| compound | case | functional | remark | result |
|---|---|---|---|---|
| O dangling bond (backed by two Al) with F in place of the O near the interface of amorphous Al2O3 on monolayer MoS2 | 2.0 Å into the amorphous Al2O3 from interface 2 | r²SCAN+rVV10 | one site in one model; not checked against measurements | passivation reaction energy (negative if exothermic) exchanging atoms with F2 molecules and O2 molecules (Fermi level at mid-gap of monolayer MoS2) -2.64 eV |
| O dangling bond (backed by one Si) with F in place of the O near the interface of SiO2 on the polar faces of 4H-SiC | 3.3 Å into the amorphous SiO2 from interface 1, the Si face, (0001), of 4H-SiC against SiO2 | HISS | one site in one model; not checked against measurements | passivation reaction energy (negative if exothermic) exchanging atoms with F2 molecules and O2 molecules (Fermi level at mid-gap of 4H-SiC) -3.64 eV |
| O dangling bond (backed by one Si) with F in place of the O near the interface of SiO2 on Si0.75Ge0.25(110) strained to Si | 5.8 Å into the amorphous SiO2 from interface 1 | HISS | one site in one model; not checked against measurements | passivation reaction energy (negative if exothermic) exchanging atoms with F2 molecules and O2 molecules (Fermi level at mid-gap of Si0.75Ge0.25) -2.89 eV |
| O dangling bond (backed by one Si) with F in place of the O near the interface of SiO2 on Si(001) | 4.0 Å into the amorphous SiO2 from interface 1 | r2SCAN | one site in one model; not checked against measurements | passivation reaction energy (negative if exothermic) exchanging atoms with F2 molecules and O2 molecules (Fermi level at mid-gap of Si) -2.31 eV |